Formula, Space group, Case, Method, Remark, Result
AuZn5, P21/m, "(010) surface, 8.0 Å film", r2SCAN, -, vacuum work function 3.88 eV
GaAl3N3Sb, P3m1, "sheet, 2 layers", rVV10, doubtful: the differences between the cells may be largely numerical noise or rounding, vacuum work function 4.66 eV
MgRhZn, -, "(001) film, film thickness ~14 Å, plane indexed on the ordered lattice, In replacing the outermost Mg atoms", HSE06, doubtful, vacuum work function 4.11 eV
TiNbSe₄, C2/m, -, PBEsol, -, electronic density of states near the Fermi level (within about 0.4 eV) 0.473 states/eV per atom